{"compound": "amorphous InGaZnO₄ with an O vacancy, quenched at a rate of 270 K/ps", "system": "simulation cell of 168 atoms, sample ID 2", "method": "HISS + transition-state theory with r2SCAN prefactors", "remark": "a learned potential made the glass; not checked against measurements; corrected for the glass's own relaxation", "log10 D (cm²/s) at 100 °C, E_F at the CBM, with trapping in charge state 0": -27.8, "log10 D (cm²/s) at 200 °C, E_F at the CBM, with trapping in charge state 0": -21.9, "log10 D (cm²/s) at 300 °C, E_F at the CBM, with trapping in charge state 0": -17.9, "log10 D (cm²/s) at 400 °C, E_F at the CBM, with trapping in charge state 0": -15.0}
{"compound": "H_i in a-In-Ga-Zn-O (In:Ga:Zn = 1:2:1)", "system": "simulation cell of 171 atoms, sample ID 6", "method": "HSE06 (relaxed in HSE06) + transition-state theory with r2SCAN prefactors", "remark": "a learned potential made the glass; the activation energy is too high, to judge by measurements", "log10 D (cm²/s) at 300 °C, E_F at the CBM, with trapping in charge state -1": -12.2, "log10 D (cm²/s) at 400 °C, E_F at the CBM, with trapping in charge state -1": -10.6}
{"compound": "interstitial hydrogen in amorphous indium gallium oxide (In:Ga = 2:1)", "system": "simulation cell of 180 atoms, sample ID 2", "method": "r2SCAN + transition-state theory", "remark": "a learned potential made the glass; the activation energy is too high, to judge by measurements", "log10 diffusion coefficient (cm²/s) of the defect with charge +1 at T = 100 °C": -16.9, "log10 diffusion coefficient (cm²/s) of the defect with charge +1 at T = 200 °C": -13.7, "log10 diffusion coefficient (cm²/s) of the defect with charge +1 at T = 300 °C": -11.7, "log10 diffusion coefficient (cm²/s) of the defect with charge +1 at T = 400 °C": -10.2}
{"compound": "oxygen vacancy in amorphous indium–gallium oxide (In:Ga atomic ratio 3:1)", "system": "simulation cell of 180 atoms, sample ID 6", "method": "HISS + transition-state theory with r2SCAN prefactors", "remark": "a learned potential made the glass; not checked against measurements; corrected for the glass's own relaxation", "log10 diffusion coefficient (cm²/s) of the defect with charge +2 at T = 100 °C": -18.9, "log10 diffusion coefficient (cm²/s) of the defect with charge +2 at T = 200 °C": -15.1, "log10 diffusion coefficient (cm²/s) of the defect with charge +2 at T = 300 °C": -12.7, "log10 diffusion coefficient (cm²/s) of the defect with charge +2 at T = 400 °C": -11.0}